Calculated properties

| crystal | symmetry | system | method | remark | result |
|---|---|---|---|---|---|
| wet-etch step in which NH3 in water breaks the Ge-Si bond of the SiGe cluster model Ge(SiH3)(OH)2-SiH3 | - | 3 additional explicit waters, etchant concentration 1 mol/L, associative mechanism, alternative to the lowest-energy path located | ωB97M-V/C-PCM//B3LYP-D4 | this method missed its lab check; ωB97M-V's barriers for Ge and SiGe are far above those from measured etch rates | Gibbs energy barrier at 25 °C (largest rise from the reactants or any minimum reached first) 143.7 kJ/mol |
| wurtzite GaN | P63mc | vacancy of Ga, charge -2, spin 1/2, about Cs symmetry, nucleus: Ga with 4 N at 1.92 to 1.95 Å, 1.93 Å from the atom with the most spin | DFT-HSE06 | the isotropic part lacks core polarization | principal ⁶⁹Ga hyperfine value (smallest in size) -90.8 MHz; principal ⁶⁹Ga hyperfine value (middle in size) -98.7 MHz; principal ⁶⁹Ga hyperfine value (largest in size) -102 MHz |
| an isolated pair of neutral In and Lu atoms | - | lowest electronic state found, the interaction energy over the bare nuclei's repulsion | scalar-relativistic r2SCAN | not checked against measurements | screening function (2.6 Å apart) -6.93e-05 |
| amorphous AlOF (a-AlOF) | - | reaction Al(acac)3* → Al vacancy + Al(acac)3(g) at a top Al atom (originally bonded to 4 F and 2 O), reconstructed surface, 1.39 nm² cell | r2SCAN+rVV10 | not checked against measurements; a state may be metastable; crowded by its periodic images; one site of one small amorphous model | desorption energy of the etch product 3.24 eV |